Calculated properties

Crystal, Space group, Case, Functional, Remark, Result
cubic PtAl, P213, "freestanding 1.22-nm-thick (100)-oriented thin film, 10 atomic planes, top and bottom Al/Pt-terminated and truncated 0.92 Å above the next Al/Pt plane, ordered H adatoms on the top face at a coverage of 4.2 nm⁻², 300 K, in-plane transport along the less conducting <100> axis", RPBE on rescaled r2SCAN geometries, not checked against measurements, "ballistic conductance per unit width G/W 4.33 G₀/nm; ballistic conductance per unit area 0.272 ×10¹⁵ S/m²; bulk-normalized ballistic conductance per area 1.17; σ/σ_bulk (same constant τ) 0.987; G_bal/G_bal,clean along the same crystal direction 0.830"
orthorhombic ZrSi2, Cmcm, "freestanding 0.55-nm-thick (001)-oriented thin film, 3-layer slab at 300 K, current in the [100] direction", PBEsol on rescaled r2SCAN geometries, not checked against measurements, ballistic conductance per unit width G/W 5.22 G₀/nm; ballistic conductance per unit area 0.742 ×10¹⁵ S/m²; bulk-normalized ballistic conductance per area 2.18; σ/σ_bulk (same constant τ) 1.91